Computed values

Q: What does r2SCAN on r2SCAN+rVV10 geometries give for a surface Hf atom (bonded to 6 O, and to O of the adsorbate; 1.5 Å below the adsorbate-free surface's top heavy atom) beside the adsorbed product of the step O-H* + O-MoO2Cl* → (O)2MoO2* + HCl (earlier: MoO2Cl2 binds at O-H and loses Cl as HCl) on hydroxyl-covered monoclinic HfO2(-111) with OH densities of 2.3 nm⁻² (terminal) and 2.3 nm⁻² (bridging) (areal coverage of 0.76 per square nanometer) (remark: the product may have lower forms)?
A: The Bader charge of Hf (ground state) is 2.68 e and the Bader charge of Hf (with the core hole, counting its charge) is 2.83 e.

Task: estimate the r2SCAN result for Hf on Ga's site next to Mg on Ga's site in beta-Ga2O3 (space group C2/m) (charge 0, on the Ga site with 6 O at 1.94 to 2.07 Å, atom: Hf with 6 O at 1.97 to 2.19 Å, part of the defect).
Answer: Bader charge of Hf (ground state) 2.64 e